Calculated properties

We ran DFT (r2SCAN) on wurtzite Al0.67Sc0.33N with substitutional Hf (8.33% of cations) and substitutional C (8.33% of anions) (fully relaxed, single Al28Sc16Hf4C4N44 SQS) and found that its static dielectric constant perpendicular to c at fixed strain is 10.30 and its static k value along c at fixed strain is 16.39.
We ran hybrid DFT (HSE06) on w-Zn0.67Mg0.33O:Sr with Sr at 16.7% of cation sites (fully relaxed, single Zn24Mg16Sr8O48 SQS) (remark: not checked against measurements) and found that its static dielectric constant perpendicular to c at fixed strain is 7.79 and its static k value along c at fixed strain is 8.97.
We ran DFT (r2SCAN) on w-ZnO:Ca with Ca at 25% of cation sites ((0001) film, +2% biaxial strain, one Zn36Ca12O48 SQS) (remark: not checked against measurements) and found that its static dielectric constant perpendicular to c at fixed strain is 8.90 and its static k value along c at fixed strain is 11.25.
When wurtzite-structure GaN containing 25 at.% calcium and 12.5 at.% niobium relative to total cations (fully relaxed, single Ga30Ca12Nb6N48 SQS) is calculated with r2SCAN+rVV10 (remark: not checked against measurements), the static dielectric constant perpendicular to c at fixed strain is 12.61 and the static k value along c at fixed strain is 15.22.
When wurtzite GaN with Mg on 12.5% of the cation sites and Sn on 12.5% of the cation sites (stress-free, one quasi-random Ga36Mg6Sn6N48 cell) is calculated with DFT (LDA) (remark: not checked against measurements), the static dielectric constant perpendicular to c at fixed strain is 10.40 and the static k value along c at fixed strain is 11.74.
We ran DFT (r2SCAN) on wurtzite ZnO with gallium substituted on 12.5% of cation sites and a compensating cation-vacancy concentration of 6.25% of cation sites (fully relaxed, single Zn39Ga6O48 SQS) (remark: not checked against measurements) and found that its static dielectric constant perpendicular to c at fixed strain is 8.61 and its static k value along c at fixed strain is 9.85.